Simulation summary

We ran PW91 on InBi (space group P4/nmm) and found that its calculated Eg is 0.00 eV.
We ran PBE+D3(BJ) on a sheet of rhombohedral SbI3 (space group R-3) (3 layers) (remark: doubtful: the result may have an error that comes from the set-up or the analysis) and found that its CBM effective mass is 0.37 m_0.